Simulation summary

Ru2PtPdTe8 in P-1 was studied in r²SCAN+rVV10, where its formation energy equals -0.33 eV/atom.
Within r²SCAN+rVV10, CuLiSiS3 in P21 is found to have a formation energy of -0.87 eV/atom.
Within HSE, WCa2SrO6 in R3 is found to have a formation energy of -2.82 eV/atom.
Within r²SCAN, Sc2Hf5N8 in I4/mmm is found to have a formation energy of -1.97 eV/atom.
Ni3MgB2 in P6222 was studied in r²SCAN, where its formation energy equals -0.40 eV/atom.
Within r²SCAN, Zr4C3 in C2/m is found to have a formation energy of -0.82 eV/atom.
Ge5SeS4 in Cm was studied in r²SCAN, where its formation energy equals -0.19 eV/atom.
Ti3FeMg2N6 in C2/m was studied in r²SCAN, where its formation energy equals -1.38 eV/atom.
Be8Se9 in C2 was studied in r²SCAN+rVV10, where its formation energy equals -0.83 eV/atom.
HfCoLa2O6 in P21/c was studied in r²SCAN+U+rVV10, where its formation energy equals -3.36 eV/atom.
Within GGA-PBEsol, KCuZrSe3 in Cmcm is found to have a formation energy of -1.14 eV/atom.
Within r²SCAN, Zr3N4 in C2/c is found to have a formation energy of -1.75 eV/atom.
Within r²SCAN, BiPbPd5 in I4/mmm is found to have a formation energy of -0.27 eV/atom.
Mo3O8 in P21/m was studied in r²SCAN+U, where its formation energy equals -1.90 eV/atom.
Within vdW-DF-cx, Na2BaBi3TcO13 in P-3 is found to have a formation energy of -1.46 eV/atom.
Ir3Ge7-type Mo3Sb7 (NM calculation) was studied in r²SCAN, where its formation energy equals 0.00 eV/atom.